DFT results

## Hg₄ZnMgSe₆ (Cm)
HSE06 hybrid DFT results
theoretical VBM–CBM gap: 0.74 eV

## YB₆ (Pm-3m), ε_[111] = +2%, uniaxial
HSE06 hybrid DFT results
theoretical VBM–CBM gap: 0.00 eV

## NbZr₂Hf₂N₅ (R-3m), with the lattice vectors of Hf₂Ti₂NbN₅
r²SCAN+SOC results
theoretical VBM–CBM gap: 0.00 eV

## ordered In₀.₄Al₀.₆N (C2/m), (001)-plane biaxial strain: +2%
HSE06 hybrid DFT results
theoretical VBM–CBM gap: 3.16 eV

## C₇H₅NO₅ (P-1), (001)-plane biaxial strain: +1.5%
r²SCANh results
theoretical VBM–CBM gap: 3.50 eV

## Ti₅Al₁₅La₃O₃₇ (Cc)
DFT-LDA results
theoretical VBM–CBM gap: 1.51 eV

## Pt₂P (I4/mcm), with the lattice vectors of Ni₂P
r2SCAN meta-GGA results
theoretical VBM–CBM gap: 0.00 eV

## CrSrO₂ (P4/mmm), (100)-plane biaxial strain: +2%
SCAN results
theoretical VBM–CBM gap: 0.81 eV

## tetragonal Cr₂B
r²SCAN-L results
theoretical VBM–CBM gap: 0.00 eV
lab value: band gap = 0 eV (tetragonal, metallic, no gap)

## SnPb₄Se₅ (R-3m), at a pressure of 1.5 GPa
GW (G₀W₀@r²SCAN) results
theoretical VBM–CBM gap: 0.28 eV

## Mn5Ni (Amm2), +3% uniaxial strain along [010], other dimensions held
r2SCAN meta-GGA results
theoretical VBM–CBM gap: 0.00 eV

## C₂H₆Cl₅TaTe (Cmc2₁), at a pressure of 2 GPa
RS-DDH results
theoretical VBM–CBM gap: 3.37 eV